First-principles data

single cobalt adatom at the B-type step edge, with its triangular microfacet, on zinc (0001)
functional: RPBE
remark: the same calculation in r2SCAN+rVV10 missed its lab check on barriers; the adatom is metastable, as it's lower once it enters or rearranges the surface
energy barrier for hops parallel to the step, at its lower edge: 0.003 eV

a single Ta adatom at an A step (with a square microfacet) of Hf(0001)
functional: r2SCAN+rVV10
remark: this method missed its lab check on barriers; functionals disagree on its spin; the slab's magnetism may be an artefact
energy barrier for hops parallel to the step, at its lower edge: 0.776 eV
hopping barrier for interlayer transport down the step, measured from the upper-edge site: 2.057 eV
Ea for step descent by exchange (initial state at the upper step edge): 0.584 eV

Ir monomer at a close-packed step on Nb(110)
functional: r2SCAN+rVV10
remark: this method missed its lab check on barriers; the adatom is metastable, as it's lower once it enters or rearranges the surface; the slab's magnetism may be an artefact
energy barrier for hops parallel to the step, at its lower edge: 0.550 eV

a single Hf adatom at a close-packed step of W(110)
functional: r2SCAN+rVV10
remark: this method missed its lab check on barriers; the slab's magnetism may be an artefact
energy barrier for hops parallel to the step, at its lower edge: 0.646 eV
ES barrier for descent by hopping, E_saddle(step) − E_saddle(terrace): 1.709 eV
Schwoebel barrier for exchange at the step edge (descent saddle less terrace saddle): 1.617 eV

Mo monomer at a close-packed step on Au(100)
functional: RPBE
remark: the same calculation in r2SCAN+rVV10 missed its lab check on barriers; the adatom is metastable, as it's lower once it enters or rearranges the surface
energy barrier for hops parallel to the step, at its lower edge: 0.440 eV